First-principles data

Co5Ni2In11 (P1) / LDA (remark: the magnetic order is undecided) / maximum on-site magnetic moment: 1.00 Bohr magnetons / μ_0M: 0.00 T / Fermi-level spin polarization magnitude: 0.00 % / energy of the lowest non-ferromagnetic order relative to the ferromagnetic state: -1 meV per magnetic atom
Mn5CP2 (Pnma) / r²SCAN+rVV10 / maximum on-site magnetic moment: 3.09 Bohr magnetons / μ_0M: 0.00 T / Fermi-level spin polarization magnitude: 0.00 % / energy of the lowest non-ferromagnetic order relative to the ferromagnetic state: -25 meV per magnetic atom
CaAuGaO4 (R3m) / r²SCAN / maximum on-site magnetic moment: 0.42 Bohr magnetons / μ_0M: 0.00 T / Fermi-level spin polarization magnitude: 0.00 % / energy of the lowest non-ferromagnetic order relative to the ferromagnetic state: -11 meV per magnetic atom
Cr5VO10 (P1) / r²SCAN+U (remark: the magnetic order is undecided) / maximum on-site magnetic moment: 2.37 Bohr magnetons / μ_0M: 1.10 T / Fermi-level spin polarization magnitude: 100 % / energy of the lowest non-ferromagnetic order relative to the ferromagnetic state: 3 meV per magnetic atom
NaAg2Fe5S9 (P21) / r²SCAN / maximum on-site magnetic moment: 3.40 Bohr magnetons / μ_0M: 0.00 T
Co2NiGa2 (I4/mmm) / r²SCAN+rVV10 / maximum on-site magnetic moment: 1.66 Bohr magnetons / μ_0M: 0.63 T / Fermi-level spin polarization magnitude: 53 % / energy of the lowest non-ferromagnetic order relative to the ferromagnetic state: 17 meV per magnetic atom
LiMg2FeTe4 (I-42m) / r²SCAN / maximum on-site magnetic moment: 3.66 Bohr magnetons / μ_0M: 0.00 T / energy of the lowest non-ferromagnetic order relative to the ferromagnetic state: -37 meV per magnetic atom
CuInO(AsO4) (Pnnm) / r²SCAN+rVV10 / maximum on-site magnetic moment: 0.66 Bohr magnetons / μ_0M: 0.00 T / energy of the lowest non-ferromagnetic order relative to the ferromagnetic state: -29 meV per magnetic atom
YCo2Al2B (P4/mmm) / r²SCAN (remark: the magnetic order is undecided) / maximum on-site magnetic moment: 0.71 Bohr magnetons / μ_0M: 0.18 T / Fermi-level spin polarization magnitude: 23 % / energy of the lowest non-ferromagnetic order relative to the ferromagnetic state: 0.0 meV per magnetic atom
ScFe3Al2 (C2/m) / r²SCAN / maximum on-site magnetic moment: 2.49 Bohr magnetons / μ_0M: 0.81 T / Fermi-level spin polarization magnitude: 39 % / energy of the lowest non-ferromagnetic order relative to the ferromagnetic state: 42 meV per magnetic atom
Zn2CrN3 (Cmc21) / r²SCAN / maximum on-site magnetic moment: 0.94 Bohr magnetons / μ_0M: 0.17 T / Fermi-level spin polarization magnitude: 100 % / energy of the lowest non-ferromagnetic order relative to the ferromagnetic state: 18 meV per magnetic atom
CuCoO2 (P4_2/mmc) / r²SCAN+U / maximum on-site magnetic moment: 2.43 Bohr magnetons / μ_0M: 0.00 T / energy of the lowest non-ferromagnetic order relative to the ferromagnetic state: -36 meV per magnetic atom